DFT results

With r2SCAN meta-GGA, we obtain for GaRh4Sc3 (R-3m, no. 166) an electrons per atom (filled shells, Ga 4p) of 2.3 and a band centre from the Fermi level (filled shells, Ga 4p) of -3.64 eV. With r2SCAN meta-GGA, we obtain for BaIn (Pmma) an electrons per atom (filled shells, Ba 5p) of 5.9, a band centre from the Fermi level (filled shells, Ba 5p) of -14.19 eV, an electrons per atom (filled shells, In 5s) of 1.6, a band centre from the Fermi level (filled shells, In 5s) of -5.02 eV, an electrons per atom (filled shells, In 5p) of 2.7 and a band centre from the Fermi level (filled shells, In 5p) of -1.23 eV. Calculations on C6H4N3NaO3S (P21/c, no. 14) with r²SCAN+rVV10 yield an electrons per atom (filled shells, H 1s) of 0.7, a band centre from the valence band top (filled shells, H 1s) of -5.75 eV, an electrons per atom (filled shells, S 3p) of 1.3 and a band centre from the valence band top (filled shells, S 3p) of -6.56 eV. Calculations on Cu4Li3KF12 (C2/m, no. 12) with r²SCAN+U yield an electrons per atom (filled shells, K 3p) of 6.0, a band centre from the valence band top (filled shells, K 3p) of -10.40 eV, an electrons per atom (filled shells, Cu 3d) of 9.1, a band centre from the valence band top (filled shells, Cu 3d) of -2.74 eV, an electrons per atom (filled shells, F 2p) of 5.8 and a band centre from the valence band top (filled shells, F 2p) of -2.84 eV. With r²SCAN+rVV10, we obtain for C8H12N6O4 (P21/c) an electrons per atom (filled shells, N 2p) of 3.6 and a band centre from the valence band top (filled shells, N 2p) of -4.01 eV. Calculations on Sn3Ni2Ca (C2/m, no. 12) with r2SCAN meta-GGA yield an electrons per atom (filled shells, Ni 3d) of 9.0, a band centre from the Fermi level (filled shells, Ni 3d) of -1.86 eV, an electrons per atom (filled shells, Sn 5s) of 1.5, a band centre from the Fermi level (filled shells, Sn 5s) of -7.70 eV, an electrons per atom (filled shells, Sn 5p) of 3.0 and a band centre from the Fermi level (filled shells, Sn 5p) of -3.42 eV. Calculations on RhCa3Ba (P1, no. 1) with r2SCAN meta-GGA yield an electrons per atom (filled shells, Ba 5p) of 6.0, a band centre from the Fermi level (filled shells, Ba 5p) of -14.33 eV, an electrons per atom (filled shells, Rh 4d) of 9.1 and a band centre from the Fermi level (filled shells, Rh 4d) of -1.91 eV. With r2SCAN meta-GGA, we obtain for YAgSe2O8 (R-3, no. 148) an electrons per atom (filled shells, Ag 4d) of 10, a band centre from the valence band top (filled shells, Ag 4d) of -0.61 eV, an electrons per atom (filled shells, Y 4d) of 1.1, a band centre from the valence band top (filled shells, Y 4d) of -3.56 eV, an electrons per atom (filled shells, Se 4p) of 1.4 and a band centre from the valence band top (filled shells, Se 4p) of -5.59 eV. With r2SCAN meta-GGA, we obtain for Ga4RhSrGe2 (P4/mmm, no. 123) an electrons per atom (filled shells, Ge 4s) of 1.4, a band centre from the Fermi level (filled shells, Ge 4s) of -8.90 eV, an electrons per atom (filled shells, Ge 4p) of 3.1 and a band centre from the Fermi level (filled shells, Ge 4p) of -3.48 eV. With r2SCAN meta-GGA, we obtain for Cu2RhNi2 (C2/m, no. 12) an electrons per atom (filled shells, Ni 3d) of 8.8, a band centre from the Fermi level (filled shells, Ni 3d) of -1.97 eV, an electrons per atom (filled shells, Rh 4d) of 8.5, a band centre from the Fermi level (filled shells, Rh 4d) of -2.82 eV, an electrons per atom (filled shells, Cu 3d) of 9.7 and a band centre from the Fermi level (filled shells, Cu 3d) of -2.98 eV. Calculations on C11H17FN8O3 (P-1, no. 2) with r²SCAN+rVV10 yield an electrons per atom (filled shells, C 2p) of 2.3, a band centre from the valence band top (filled shells, C 2p) of -6.11 eV, an electrons per atom (filled shells, H 1s) of 0.6, a band centre from the valence band top (filled shells, H 1s) of -6.77 eV, an electrons per atom (filled shells, O 2p) of 4.7 and a band centre from the valence band top (filled shells, O 2p) of -3.48 eV. With r2SCAN meta-GGA, we obtain for Cd3Zn3B4O12 (R3, no. 146) an electrons per atom (filled shells, O 2p) of 5.1 and a band centre from the valence band top (filled shells, O 2p) of -3.12 eV. Calculations on Sc6GeSb2Se3 (C2/m) with r2SCAN meta-GGA yield an electrons per atom (filled shells, Sb 5s) of 1.6, a band centre from the Fermi level (filled shells, Sb 5s) of -10.01 eV, an electrons per atom (filled shells, Sb 5p) of 4.0, a band centre from the Fermi level (filled shells, Sb 5p) of -3.01 eV, an electrons per atom (filled shells, Se 4p) of 4.8 and a band centre from the Fermi level (filled shells, Se 4p) of -4.83 eV. With r²SCAN+rVV10, we obtain for C10H14CuN2O6Se (P-1, no. 2) an electrons per atom (filled shells, N 2p) of 3.4, a band centre from the valence band top (filled shells, N 2p) of -5.14 eV, an electrons per atom (filled shells, H 1s) of 0.5, a band centre from the valence band top (filled shells, H 1s) of -6.58 eV, an electrons per atom (filled shells, Cu 3d) of 9.2 and a band centre from the valence band top (filled shells, Cu 3d) of -2.04 eV. With r2SCAN meta-GGA, we obtain for In4NiNd (Cmcm, no. 63) an electrons per atom (filled shells, Nd 5d) of 2.3, a band centre from the Fermi level (filled shells, Nd 5d) of -2.28 eV, an electrons per atom (filled shells, Ni 3d) of 8.9, a band centre from the Fermi level (filled shells, Ni 3d) of -1.89 eV, an electrons per atom (filled shells, In 5s) of 1.1 and a band centre from the Fermi level (filled shells, In 5s) of -5.79 eV. Calculations on CsAuCl2 (P63/mmc) with r²SCAN+rVV10 yield an electrons per atom (filled shells, Cs 5p) of 6.0, a band centre from the valence band top (filled shells, Cs 5p) of -6.70 eV, an electrons per atom (filled shells, Au 5d) of 9.6, a band centre from the valence band top (filled shells, Au 5d) of -1.47 eV, an electrons per atom (filled shells, Cl 3p) of 5.6 and a band centre from the valence band top (filled shells, Cl 3p) of -2.09 eV. Calculations on SnAlAg6 (P4/mmm, no. 123) with r2SCAN meta-GGA yield an electrons per atom (filled shells, Sn 5p) of 3.2 and a band centre from the Fermi level (filled shells, Sn 5p) of -3.30 eV. With r2SCAN meta-GGA, we obtain for Rh4CrGe2 (R-3m, no. 166) an electrons per atom (filled shells, Cr 3d) of 4.9, a band centre from the Fermi level (filled shells, Cr 3d) of -2.46 eV, an electrons per atom (filled shells, Rh 4d) of 8.4, a band centre from the Fermi level (filled shells, Rh 4d) of -3.00 eV, an electrons per atom (filled shells, Ge 4s) of 1.4 and a band centre from the Fermi level (filled shells, Ge 4s) of -9.72 eV. Calculations on C6H8CdN10O2 (Fdd2, no. 43) with r²SCAN+rVV10 yield an electrons per atom (filled shells, N 2p) of 3.5, a band centre from the valence band top (filled shells, N 2p) of -4.24 eV, an electrons per atom (filled shells, H 1s) of 0.6 and a band centre from the valence band top (filled shells, H 1s) of -5.02 eV. Calculations on NaAcTc2O8 (I-4) with r2SCAN meta-GGA yield an electrons per atom (filled shells, O 2p) of 4.7 and a band centre from the valence band top (filled shells, O 2p) of -4.72 eV. With r2SCAN meta-GGA, we obtain for CuCo2La3 (P21/c, no. 14) an electrons per atom (filled shells, Cu 3d) of 9.7 and a band centre from the Fermi level (filled shells, Cu 3d) of -3.15 eV. Calculations on Y2ScAgO (P4/mmm) with r2SCAN meta-GGA yield an electrons per atom (filled shells, O 2p) of 4.9 and a band centre from the Fermi level (filled shells, O 2p) of -6.69 eV. Calculations on C4H8I2N4Zn (P21/c, no. 14) with r²SCAN+rVV10 yield an electrons per atom (filled shells, Zn 3d) of 10, a band centre from the valence band top (filled shells, Zn 3d) of -5.60 eV, an electrons per atom (filled shells, C 2p) of 2.7, a band centre from the valence band top (filled shells, C 2p) of -5.33 eV, an electrons per atom (filled shells, N 2p) of 3.5 and a band centre from the valence band top (filled shells, N 2p) of -5.55 eV. With r2SCAN meta-GGA, we obtain for AuAgF7 (Pnma, no. 62) an electrons per atom (filled shells, Ag 4d) of 9.3, a band centre from the valence band top (filled shells, Ag 4d) of -2.02 eV, an electrons per atom (filled shells, Au 5d) of 7.9, a band centre from the valence band top (filled shells, Au 5d) of -5.59 eV, an electrons per atom (filled shells, F 2p) of 5.5 and a band centre from the valence band top (filled shells, F 2p) of -2.82 eV.